Calculated properties

ωB97X-D3(BJ) predicts that gaseous CoCp(CO)(CNMe)⁻ (doublet, anion of: carbonyl(cyclopentadienyl)(methyl isocyanide)cobalt) has a minimum center–ligand bond length r(Co–C) of 1.800 Å, a largest Co–C separation between centre and ligand of 2.384 Å, an angle between two Co–C bonds of 100 degrees, a narrowest C-Co-Cp angle of 129 degrees and a maximum C–Co–Cp_cent angle of 131 degrees.